Simulation summary

With r2SCAN, we obtain for tetragonal Ba2NbVO6 (I4/mmm) a volume of 13.2 A^3/atom.

With HSE06 with spin-orbit coupling, we obtain for InSe2 (C2/m) a computed VBM–CBM gap of 0.87 eV.

With r2SCAN, we obtain for orthorhombic MgGa2GeN4 (Pmn2_1) a net magnetization of 0.00 μB per atom.

With r2SCAN, we obtain for trigonal indium tellurate (P321) a net magnetization of 0.00 μB per atom.

With RPA on RPBE's orbitals, for r²SCAN+rVV10's lowest face, we obtain for cubic SrMg (Pm-3m) a RPA surface energy of 0.55 J/m2.

With r2SCAN, we obtain for a (211)-oriented A15 Mo3Ga surface (Pm-3n) a work function φ of 4.23 eV.

Calculations on trigonal TlPt2Se3 (P-3m1) with r²SCAN with spin-orbit coupling yield an E_inv (r2SCAN, negative for inverted bands) of 0.66 eV.

Calculations on a (20-21)-oriented hexagonal Hf2ZnAl3 surface (P6_3/mmc) with r2SCAN yield a γ_surf of 1.83 J/m2.

Calculations on La9Co2Sn3 (P-3m1) with r2SCAN yield a volumetric mass density of 6.70 g cm⁻³, an energy relative to the most stable decomposition products of 28 meV/atom, an atomization energy per atom of 4.39 eV per atom and a DOS at the Fermi level of 0.74 per eV per atom.

Calculations on triclinic Mg3CoCr8F48 (P-1) with r²SCAN+U+rVV10 yield a volumetric mass density of 3.44 g cm⁻³, an energy relative to the most stable decomposition products of 12 meV/atom and a DOS at the Fermi level of 0.22 per eV per atom.

With r2SCAN, we obtain for TcNi (P4/mmm) a volumetric mass density of 10.44 g cm⁻³, an energy relative to the most stable decomposition products of 284 meV/atom, an atomization energy per atom of 5.25 eV per atom and a DOS at the Fermi level of 1.11 per eV per atom.

Calculations on the point defect Ir_V in scheelite-type yttrium vanadate (I4_1/a) with the study of a defect (r²SCAN, against HSE06's band edges) yield a defect formation energy at mid-gap under the most favorable growth conditions of 1.82 eV.

Calculations on cubic Sc4C3 (I-43d) with r²SCANh yield a net magnetization of 0.00 μB per atom.

Calculations on monoclinic TiTeSe (P2_1/m) with r²SCAN+D4 yield a bulk modulus K of 26 GPa.

With r2SCAN, we obtain for orthorhombic Zr5Al6 (Cmmm) an E_f of -0.53 eV per atom.

With r2SCAN, we obtain for the point defect F_i in hexagonal MoRu3 (P-6m2) a binding energy of an extra fluorine atom to the host lattice of -0.87 eV, a V(host + one F atom) − V(host) of 12.2 Å³ and a net cell magnetic moment change ΔM for one added F atom of 0.00 μ_B.